DFT results

AgCuSnTe<sub>3</sub> (space group P2<sub>1</sub>/m) by r²SCAN+rVV10 -> ΔE<sub>f</sub> -0.08 eV atom⁻¹
Sr<sub>2</sub>YO<sub>3</sub> (space group Immm) by r²SCAN+rVV10 -> ΔE<sub>f</sub> -3.04 eV atom⁻¹
Zr4N3 (space group P63/mmc) by PBEsol -> ΔE<sub>f</sub> -1.61 eV atom⁻¹
K<sub>5</sub>V<sub>10</sub>O<sub>27</sub>F (space group Pm) by r2SCAN -> ΔE<sub>f</sub> -2.55 eV atom⁻¹
YGe<sub>3</sub> (space group Cmcm) by r2SCAN -> ΔE<sub>f</sub> -0.47 eV atom⁻¹
KPbLaSn<sub>2</sub>Te<sub>5</sub> (space group R3m) by HSE06+D3 -> ΔE<sub>f</sub> -0.87 eV atom⁻¹
Cu<sub>4</sub>Au<sub>2</sub>Be<sub>2</sub>Te<sub>3</sub> (space group P-4m2) by r2SCAN -> ΔE<sub>f</sub> -0.06 eV atom⁻¹
ZnBe<sub>3</sub>Te<sub>4</sub> (space group P-43m) by HSE06 -> ΔE<sub>f</sub> -0.51 eV atom⁻¹
Sc15CO6N8 (space group Immm) by r2SCAN -> ΔE<sub>f</sub> -2.58 eV atom⁻¹
SbNOF6 (space group #1) by r²SCAN+rVV10 -> ΔE<sub>f</sub> -1.92 eV atom⁻¹
KAsS<sub>2</sub> (space group R-3) by r²SCAN+rVV10 -> ΔE<sub>f</sub> -0.75 eV atom⁻¹
CdB<sub>4</sub>N<sub>4</sub> (space group P-6m2) by r2SCAN -> ΔE<sub>f</sub> -1.19 eV atom⁻¹